Simulation summary

At the DFT-r2SCAN level, Fr2Na3I2Br3 [C2/m, monoclinic] shows a lowest q = 0 optical phonon frequency ν_opt (minus sign if imaginary) of 28.65 1/cm, a one-third of the trace of the high-frequency dielectric tensor of 2.772 and an orientationally averaged refractive index in the long-wavelength limit of 1.665. According to SevenNet-l3i5 (machine-learned potential), TiCuAl4 [Cmmm, orthorhombic] has a lowest q = 0 optical phonon frequency ν_opt (minus sign if imaginary) of 52.71 1/cm. According to PET-OMAD-S (machine-learned potential), BaSrMo2O8 [Pm, monoclinic] (-0.8% (100) biaxial strain) has a lowest q = 0 optical phonon frequency ν_opt (minus sign if imaginary) of 41.72 1/cm. In experiments on GaN (P63mc), the thermal conductivity is 2 W/(cm K), or 200 W/(m K) (single crystal, 1e+18 carriers per cm³, in the basal plane, 298 K, n-type, laser flash). In experiments on unstrained GaN (P63mc), the thermal conductivity is 2 W/(cm K) (300 K). In experiments on unstrained GaN (wurtzite, P63mc), the thermal conductivity is 225 W/(m K) (along c, low defect density, natural isotopes). According to DFT-PBEsol, zincblende GaN [F-43m, cubic] (+2.25% strain applied along the [111] axis) has a lowest q = 0 optical phonon frequency ν_opt (minus sign if imaginary) of 513.1 1/cm, an average lattice thermal conductivity at 300 K of 185.7 W/m-K, a phonon thermal conductivity κ_ph in the plane normal to c at 300 K of 189.2 W/m-K, a lattice thermal conductivity parallel to c (300 K) of 178.7 W/m-K and an average lattice thermal conductivity of the isotopically pure crystal at 300 K of 256.4 W/m-K. At the PET-OMat-S+D3(BJ) (machine-learned potential) level, AuCd2AlS4 [I-42m, tetragonal] shows a lowest q = 0 optical phonon frequency ν_opt (minus sign if imaginary) of -31.24 1/cm. At the SevenNet-0 (machine-learned potential) level, Ni2AuPb [P4/mmm, tetragonal] shows a lowest q = 0 optical phonon frequency ν_opt (minus sign if imaginary) of -35.89 1/cm. At the DFT-HSE06 level, AgTl2TaO4 [Cm] shows a lowest q = 0 optical phonon frequency ν_opt (minus sign if imaginary) of 26.71 1/cm. According to DFT (LDA), Rb2TlI3 [Immm, orthorhombic] (+1.5% (001) biaxial strain) has a lowest q = 0 optical phonon frequency ν_opt (minus sign if imaginary) of 20.37 1/cm. At the PET-MAD-S 1.6+D3(BJ) (machine-learned potential) level, In4AlGaP2As4 [Cm, monoclinic] (+1.5% biaxial strain in (001), no Poisson relaxation) shows a lowest q = 0 optical phonon frequency ν_opt (minus sign if imaginary) of 46.68 1/cm. At the DFT-PBEsol level, CoPt3 [R-3m, rhombohedral] shows a lowest q = 0 optical phonon frequency ν_opt (minus sign if imaginary) of 55.68 1/cm. According to DFT-PBEsol, AgCu2SbTe4 [I-42m, tetragonal] has a lowest q = 0 optical phonon frequency ν_opt (minus sign if imaginary) of 38.92 1/cm. According to DFT-r2SCAN, Pt3CuAl2 [P3m1, trigonal] (+2.4% (0001) biaxial strain) has a lowest q = 0 optical phonon frequency ν_opt (minus sign if imaginary) of 36.04 1/cm.